DFT results

rhombohedral ZnCu2RuY4(11-20) surface in R-3m, film thickness 9.7 Å by r2SCAN meta-GGA → density of states within about 0.2 eV of the Fermi energy 0.761 states/eV per atom
monoclinic Ag2RhF8 in C2/m by HSE06 hybrid DFT (remark: doubtful: it includes the strain energy of another functional's geometry) → heat of formation -1.32 eV atom⁻¹
trigonal ordered BaAl0.75In0.25SnH in P3m1 by DFT (PBEsol) → energy relative to the composition-weighted average of BaInSnH and BaAlSnH in their P3m1 forms 1.429 meV per atom
tetragonal VTbO4(100) surface in I4_1/amd, film thickness 10.7 Å by r2SCAN meta-GGA → E_vac − E_CBM 4.57 eV
NbPd in C2/m, (100) surface, 9.1 Å film by MS1 → calculated bandgap energy 0.00 eV
tetragonal GaPdRh in I4mm, Rh_Ga[0], supercell size: 27 atoms, reference: pure elements by DFT-LDA (remark: doubtful: it includes the strain energy of another functional's geometry) → formation energy 2.18 eV
Ca3ZnAl3Ge2 in P-62m, (10-10) surface, 12.1 Å film by HISS → density of states within about 0.2 eV of the Fermi energy 0.170 states/eV per atom
orthorhombic VAl2O5(001) surface in Cmcm, film thickness 14.3 Å by DFT (PBEsol) → electron work function 5.07 eV
rhombohedral ZnPdIr2Sc4 in R-3m, Ga_Zn, 1 out of 4 by DFT (PBEsol) → ΔE_sub -0.26 eV
monoclinic CuNi2(010) surface in C2/c, film thickness 8.6 Å by HSE06 hybrid DFT (remark: doubtful: it includes the strain energy of another functional's geometry) → surface energy per unit area 1.40 J m-2
Cs4Se2Te3S in P1 by HSEsol → calculated bandgap energy 1.34 eV
laurionite-type BaHOCl(010) surface, film thickness 7.1 Å by DFT (PBEsol) → E_vac − E_CBM 1.09 eV
trigonal MoNbN(11-20) surface in P3m1, film thickness 4.6 Å by r2SCAN meta-GGA → surface energy per unit area 2.40 J m-2
Y2SbTe in P4/mmm by r2SCAN+SOC → density of states within about 0.2 eV of the Fermi energy 0.366 states/eV per atom, Fermi-surface average of vF 7.346 10⁵ m/s
TlCaI3, Pb_Tl in a sheet, 1 out of 6 by HSE12 → ionization potential (IP) 4.58 eV
orthorhombic Rh2MgSi(001) surface in Cmcm, film thickness 17.5 Å by MGGAC → calculated bandgap energy 0.00 eV
tetragonal VTaSi2P2 in P4mm by HSE06 hybrid DFT → calculated bandgap energy 0.00 eV
hexagonal Al3CoMg2 in P6_3/mmc, Mg_Co[0], 36 atoms per supercell by HSE06 hybrid DFT → density of states within about 0.4 eV of the Fermi energy 0.313 states/eV per atom
trigonal SnPb2STe2(11-20) surface in P3m1, film thickness 6.6 Å by HSE06 hybrid DFT → calculated direct band gap 1.254 eV
trigonal ULi2Br6 in P-31c, two-dimensional crystal, 1-layer by rVV10 (remark: not the ground state; doubtful) → calculated bandgap energy 0.50 eV
rhombohedral ordered Ca2NCl0.5I0.5 in R-3m by DFT-LDA → calculated widest DOS gap near the Fermi level EF 2.140 eV, calculated energy separation between the highest filled and lowest empty states 2.140 eV
tetragonal AlZr4 in I4/m by DFT (PBEsol) → density of states within about 0.2 eV of the Fermi energy 1.234 states/eV per atom
monoclinic Bi2In3La(001) surface in C2/c, film thickness 18.4 Å by r2SCAN+SOC → electron work function 3.92 eV
V2Ru in Cmcm, (001) surface, 8.4 Å film by r2SCAN meta-GGA → surface energy per unit area 2.96 J m-2